Calculated properties

| crystal | space group | case | functional | remark | result |
|---|---|---|---|---|---|
| Ge$_{2}$Si$_{5}$C | P3m1 | under 3 GPa pressure | DFT (LDA) | - | electronic DOS in a window of about ±0.2 eV centered on the Fermi energy 0.117 states/eV per atom |
| RuPt$_{6}$Ni | P4/mmm | fixed RuIr$_{6}$Ni cell | HSE12s | - | electronic DOS in a window of about ±0.2 eV centered on the Fermi energy 0.453 states/eV per atom; spin polarization near the Fermi level -1.84 % |
| BC$_{2}$V$_{6}$ | R$\bar{3}$ | - | BEEF-vdW | - | electronic DOS in a window of about ±0.2 eV centered on the Fermi energy 0.824 states/eV per atom |
| ZrNi$_{2}$Si$_{2}$ | I4/mmm | sheared by +6.75% between the [100] and [001] axes | DFT (PBEsol) | - | electronic DOS in a window of about ±0.2 eV centered on the Fermi energy 0.574 states/eV per atom; strain-induced change in total energy 19.64 meV atom⁻¹; τ$_{shear}$ 6.962 GPa |
| D1a WNi$_{4}$ | - | fixed MnNi$_{4}$ cell | DFT (PBEsol) | - | electronic DOS in a window of about ±0.2 eV centered on the Fermi energy 0.906 states/eV per atom |
| La$_{4}$NiPdN$_{4}$ | Cmmm | (001)-plane biaxial strain: +2.4% | DFT (r2SCAN) | doubtful: the average over energy may be far from the value at the Fermi level itself, and can even change the other way | electronic DOS in a window of about ±0.2 eV centered on the Fermi energy 0.161 states/eV per atom |
| VNi$_{2}$Al | P4/mmm | (001)-plane biaxial strain: +1% | r²SCAN+rVV10 | - | electronic DOS in a window of about ±0.2 eV centered on the Fermi energy 0.886 states/eV per atom; average band velocity magnitude at E$_{F}$ 3.331 10⁵ m/s; strain-induced change in total energy 1.083 meV atom⁻¹; mean in-plane stress (negative in compression) 1.668 GPa |
| Rh3P2 | P-4m2 | - | r²SCAN+rVV10 | - | electronic DOS in a window of about ±0.2 eV centered on the Fermi energy 0.451 states/eV per atom |